| formula | symmetry | method | longitudinal sound velocity v_l (polycrystalline) [km s⁻¹] | polycrystalline shear wave velocity [km s⁻¹] | Debye temperature Θ_D from the average sound velocity [K] |
|---|---|---|---|---|---|
| HfV2AlIn3 | #42 | HSE06 | 4.805 | 2.582 | 326.4 |